First-principles data

* tetragonal MgPdGa (I4mm, tetragonal): HSE density of states within about 0.2 eV of the Fermi level 0.233 states/eV per atom, mean Fermi velocity 10.41 10⁵ m/s
* SrCa3Mg4 (P4/mmm): GGA-PBEsol density of states within about 0.2 eV of the Fermi level 0.883 states/eV per atom, shear modulus (Hill average) 14.58 GPa, Young's modulus (Hill average) 36.56 GPa, elastic constant C11 52.44 GPa, elastic constant C12 2.25 GPa, elastic constant C13 19.91 GPa
* orthorhombic WMn2AlB4 (Pmmm, orthorhombic): r²SCAN density of states within about 0.2 eV of the Fermi level 0.334 states/eV per atom, spin polarisation near the Fermi level -37.73 %, shear modulus (Hill average) 159.2 GPa, Young's modulus (Hill average) 388.8 GPa, largest spin moment on one atom 2.002 μB, Poisson's ratio (Hill average) 0.221
* tetragonal In4O3 (I4/mmm, tetragonal): revTPSS density of states within about 0.2 eV of the Fermi level 0.310 states/eV per atom
* Zn4GeSb3 (Pm-3m), on the lattice of Au4GeSb3: DFT-LDA density of states within about 0.2 eV of the Fermi level 0.488 states/eV per atom
* rhombohedral TaV2C2 (R-3m, rhombohedral): DFT-LDA density of states within about 0.2 eV of the Fermi level 0.544 states/eV per atom
* Zr2TaS6 (C2/m): TM density of states within about 0.2 eV of the Fermi level 0.342 states/eV per atom
* tetragonal Co4Au5In (P4/mmm, tetragonal), using the Co4Pt5In cell parameters: GGA-PBEsol density of states within about 0.2 eV of the Fermi level 1.050 states/eV per atom, spin polarisation near the Fermi level -69.45 %, largest spin moment on one atom 1.634 μB
* tetragonal Rh5Pt4 (I4/mmm, tetragonal), under uniaxial strain of +0.75% in the [110] direction: GGA-PBEsol density of states within about 0.2 eV of the Fermi level 1.712 states/eV per atom, energy relative to the unstrained cell 0.668 meV/atom, uniaxial stress, positive in tension 2.068 GPa
* trigonal Zr3TaSn2 (P-3m1, trigonal): SG4 density of states within about 0.2 eV of the Fermi level 0.637 states/eV per atom
* tetragonal Ta5VCr2 (I4/mmm, tetragonal): r2SCAN+rVV10+SOC density of states within about 0.2 eV of the Fermi level 1.284 states/eV per atom
* AgCuCoSn (Pmmm): optB88-vdW density of states within about 0.2 eV of the Fermi level 0.730 states/eV per atom, mean Fermi velocity 3.318 10⁵ m/s
* trigonal Pt2Al3 (P-3m1, trigonal), under uniaxial strain of +1.2% in the [0001] direction: rMS-RPBEl density of states within about 0.2 eV of the Fermi level 0.171 states/eV per atom, energy relative to the unstrained cell 1.835 meV/atom, uniaxial stress, positive in tension 3.050 GPa
* trigonal VPt2Se5Te (P3m1, trigonal): HSE density of states within about 0.2 eV of the Fermi level 0.195 states/eV per atom, spin polarisation near the Fermi level 24.78 %, largest spin moment on one atom 1.906 μB
* Fe3Ni (P63/mmc), at 8 GPa: GGA-PBEsol density of states within about 0.2 eV of the Fermi level 1.710 states/eV per atom, spin polarisation near the Fermi level 58.48 %, largest spin moment on one atom 0.900 μB
* B2 MnPd (Pm-3m), -1% biaxial strain in the (111) plane: MS1 (remark: not the ground state) density of states within about 0.2 eV of the Fermi level 0.522 states/eV per atom, spin polarisation near the Fermi level -41.21 %, largest spin moment on one atom 4.111 μB, energy relative to the unstrained cell 2.611 meV/atom, mean in-plane stress, positive in tension -2.873 GPa [measured: unstrained MnPd (P4/mmm): ordered moment 4.4 μB (for Mn, neutron diffraction)]
* tetragonal Gd2MoO2 (I4/mmm, tetragonal), using the Gd2BiO2 cell parameters: MVS density of states within about 0.2 eV of the Fermi level 0.242 states/eV per atom, spin polarisation near the Fermi level -54.02 %, largest spin moment on one atom 6.772 μB
* orthorhombic Ru2IrCo3Ni2 (Pmmm, orthorhombic), (001) biaxial strain, ε = +1.5%: r2SCAN+rVV10 density of states within about 0.2 eV of the Fermi level 0.858 states/eV per atom, spin polarisation near the Fermi level 10.95 %, largest spin moment on one atom 1.952 μB
* hexagonal Nb4LiAlC2 (P-6m2, hexagonal): GGA-PBEsol density of states within about 0.2 eV of the Fermi level 0.554 states/eV per atom
* HfTaS2Se2, 2D slab, ε_biax = +2.4% in plane: r²SCAN density of states within about 0.2 eV of the Fermi level 0.402 states/eV per atom, energy relative to the unstrained cell 12.89 meV/atom, mean in-plane stress, positive in tension 2.295 N/m
* hexagonal TaCoPd6 (P-6m2, hexagonal): GGA-PBEsol density of states within about 0.2 eV of the Fermi level 0.813 states/eV per atom, spin polarisation near the Fermi level -60.89 %, largest spin moment on one atom 2.070 μB
* Na3RhO4 (I4/mmm): AM05 density of states within about 0.2 eV of the Fermi level 0.597 states/eV per atom, spin polarisation near the Fermi level 90.45 %, largest spin moment on one atom 0.935 μB
* Ge2CuS3 (P-3m1): DFT-LDA density of states within about 0.2 eV of the Fermi level 0.382 states/eV per atom
* CaAg2GeS4 (I-42m), -1.5% uniaxial strain along [001], other dimensions held: DFT-LDA density of states within about 0.2 eV of the Fermi level 0.013 states/eV per atom